Simulation summary

r²SCAN run on palmierite-type Ba3Nb2O8 [R-3m], neutral Nb vacancy, Nb-rich finished: energy of formation with atoms fixed at their unrelaxed positions = 17.79 eV, variation of the total magnetic moment = 1 μB
r²SCAN run on Bi7Nb3O18 [#1] finished: minimum Nb–O interatomic distance = 1.83 Å, minimum Bi–O interatomic distance = 2.05 Å
r²SCAN with HSE06 band edges run on HfLiRbS3 [#63], cobalt atom occupying a hafnium lattice site (CoHf) finished: trap level Et − Ev (−1/−2) = 1.24 eV, trap depth Ec − Et (−1/−2) = 1.27 eV, trap level Et − Ev (−2/−3) = 2.42 eV, trap depth Ec − Et (−2/−3) = 0.10 eV
r²SCAN run on BiCaO6Ru (0001) surface [#163], terminated by a half-occupied layer of Ca, with 3 O beneath finished: Δz of surface Ca (positive away from the slab center) = -1.32 Å
r²SCAN run on β-Ga2O3 [#12], defect pair of a chlorine atom occupying an oxygen lattice site and a sulfur atom occupying an oxygen lattice site (ClO–SO) (remark: Cl_O–S_O(+5) may not be converged; S_O(+4) may not be converged; the host may rearrange around S_O(+4)) finished: pair binding energy (Cl_O[+1] + S_O[+4] → (Cl_O-S_O)[+5], positive means attraction) = -0.87 eV
r²SCAN+U run on orthorhombic Ca3Mn2O7 (110) surface [#36], terminated by O (out of CaO), with Ca (out of CaO) and O beneath, from the bulk band edges finished: electron affinity χ = 4.5 eV
HSE06 run on CuFe2InSe4 (001) surface [#121], terminated by a half-occupied layer of Fe, with 2 Se beneath, from the bulk band edges finished: electron affinity χ = 5.0 eV
r²SCAN+rVV10 with HSE06 band edges run on CdMgTe2 [#26], tellurium self-interstitial (Te_i), at the defect's most favorable μ limit (remark: further charges may be stable) finished: formation energy with the Fermi level at midgap = 1.55 eV
r²SCAN+rVV10 run on rock-salt HgTe (210) surface, HgTe-terminated, with HgTe beneath finished: mean in-plane tensile surface stress = 0.1 N/m
HSE06 run on AsH2LiO4 (010) surface [#33], Li-terminated, with 2 O beneath, from the bulk band edges finished: ionisation energy = 8.9 eV
r²SCAN+rVV10 with HSE06 band edges run on AlGa2Sb3 [#119], aluminum-on-gallium antisite (AlGa), at the defect's most favorable μ limit finished: formation energy with the Fermi level at midgap = 0.03 eV
HSE06 run on zinc-blende CdTe, defect pair of a phosphorus atom occupying a tellurium lattice site and a vacancy on the cadmium sublattice (PTe–VCd) (remark: the host may rearrange around P_Te–v_Cd(0); P_Te–v_Cd can rearrange into a lower defect) finished: pair binding energy (neutral defects, positive means attraction) = 0.79 eV
r²SCAN with HSE06 band edges run on Ca3BN3 [P4/mmm] finished: p-type doping limit above the VBM = 0.01 eV, EC − EF at the n-type dopability limit = -0.69 eV
PBE0 run on monoclinic HfO2 [#14], defect pair of a magnesium atom occupying a hafnium lattice site and a tantalum atom occupying a hafnium lattice site (MgHf–TaHf) (remark: the host may rearrange around Mg_Hf–Ta_Hf(+1)) finished: pair binding energy (Mg_Hf[0] + Ta_Hf[+1] → (Mg_Hf-Ta_Hf)[+1], positive means attraction) = 0.20 eV
r²SCAN with HSE06 band edges run on BaLa2O7Sc2 [#136], fluorine atom occupying an oxygen lattice site (FO), Wyckoff 8j, (x, y, z) = (0.3, 0.3, 0.29), defect E_f minimized over growth conditions (remark: further charges may be stable) finished: formation energy with the Fermi level at midgap = -1.08 eV
r²SCAN run on Y0.476Mg0.524NiSb [#216], random mixed crystal finished: formation energy per atom = -0.7 eV atom⁻¹
r²SCAN with HSE06 band edges run on Ba2LaAg5S6 [C2/m], Zr on La's site (remark: further charges may be stable) finished: trap level Et − Ev (+1/0) = 1.62 eV, trap depth Ec − Et (+1/0) = 0.63 eV
r²SCAN run on AlY2 (001) surface [#62], Y-terminated, with Al beneath finished: Δz of surface Y (positive away from the slab center) = -0.15 Å
r²SCAN run on NiAs-type BiRh (10-11) surface, terminated by a half-occupied layer of Rh, with Bi beneath finished: Δz of surface Rh (positive away from the slab center) = -2.40 Å
r²SCAN run on C15 TaCo2 [Fd-3m], dilute Au solute (remark: it replaces Ta) finished: ΔH_soln (at solute saturation) = -0.30 eV, solute relaxation volume = -1.0 Å³ per solute atom
r²SCAN with HSE06 band edges run on Mg5Se4S [Immm], interstitial Se finished: unpaired-spin count for q = +2 = 0.00, unpaired-spin count for q = +1 = 1, unpaired-spin count for q = 0 = 0.00
r²SCAN+rVV10 run on Cd4STe3 (010) surface [#31], Cd2Te2-terminated, with CdS beneath, from the bulk band edges finished: electron affinity χ = 4.5 eV
r²SCAN with HSE06 band edges run on 2H-CuScO2 [P63/mmc], F on O's site (remark: further charges may be stable) finished: PL band width W(300 K) for hole capture by the -1 state = 0.50 eV
r²SCAN+rVV10 run on AcClHI [#160] finished: layer thickness z_max − z_min from atomic coordinates = 4.03 Å, relaxation strain of the exfoliated layer = -0.2 %, repeat distance per layer in the bulk = 7.06 Å, d_min (interlayer, atom to atom) = 3.95 Å
r²SCAN+rVV10 run on K2MnS2 [Ibam], (010) surface, ending in K over S finished: surface energy per unit area = 0.3 J m⁻²
r²SCAN run on TaW3 [#63], neutral vacancy on the tantalum sublattice (VTa), Ta-rich regime (remark: ends as W on Ta's site beside a vacancy of W) finished: defect formation enthalpy ΔHf = 4.3 eV
r²SCAN+U run on Cs2Fe2K4O5 (11-1) surface [#12], Cs-terminated, with K beneath finished: Δz of surface Cs (positive away from the slab center) = -0.07 Å
r²SCAN with HSE06 band edges run on Ruddlesden-Popper Al2La2O7Sr, magnesium atom occupying a lanthanum lattice site (MgLa), at the defect's most favorable μ limit (remark: further charges may be stable) finished: formation energy with the Fermi level at midgap = 1.34 eV
r²SCAN run on O3PbZr (100) surface [#38], terminated by a half-occupied layer of PbO, with ZrO2 beneath finished: mean in-plane tensile surface stress = 1.4 N/m
DD-RSH-CAM run on Br3Li6N [#73], vacancy on the nitrogen sublattice (VN), at (0.25, 0.25, 0.25) on the 8b Wyckoff position finished: trap level Et − Ev (+3/+1) = 2.03 eV, trap depth Ec − Et (+3/+1) = 2.91 eV
r²SCAN+U run on F6Ge2Mn (011) surface [#14], terminated by a half-occupied layer of F, with Ge, a half-occupied layer of F and GeF beneath finished: calculated surface band gap = 4.14 eV
r²SCAN run on K4O7P2 (10-10) surface [#194], terminated by 2 K (out of K2P2O), with 2 O, P2O (out of K2P2O) and 4 O beneath finished: occupied surface-state energy relative to the VBM = 0.23 eV, mean in-plane tensile surface stress = 0.8 N/m